DFT results

compound, case, method, remark, ⁷¹Ga quadrupole coupling C_Q (eQV_zz/h) [MHz]
amorphous Ga-Zn oxide (Ga:Zn = 5:1), "Ga atom (bonded to 5 O at 1.83 to 2.10 Å), defect-free, quenched sample 8", r2SCAN with semicore states, "such values missed their lab check; a learned potential made the glass; the sign means little, as η is near 1", 25.6
amorphous GaZnO_x (Ga/Zn = 2/1), "Ga atom (bonded to 4 O at 1.83 to 1.89 Å), quenched sample no. 8, free of defects", LAK on r2SCAN geometries, such values missed their lab check; a learned potential made the glass, 19.0
amorphous InGaO_x (In/Ga = 1/1), "Ga atom (bonded to 5 O at 1.85 to 2.07 Å), quenched sample no. 8, free of defects", r2SCAN with semicore states, such values missed their lab check; a learned potential made the glass, -13.9
non-crystalline In–Ga–Zn oxide with [In]:[Ga]:[Zn] = 1:2:1, "Ga atom (bonded to 4 O; 3.62 Å from the defect) at an O vacancy holding one H (charge -1; as H on metal; the missing O was bonded to 1 In, 1 Ga and 1 Zn; nearest metals Zn at 1.7 Å, Ga at 1.9 Å, In at 2.6 Å, Ga at 3.0 Å and Ga at 3.4 Å)", LAK on r2SCAN geometries, "such values missed their lab check; a learned potential made the glass; it may ionize in a larger cell; metals trap two of the electrons, and in HSE06 such forms are almost never as stable as charge +1; the sign means little, as η is near 1", 11.3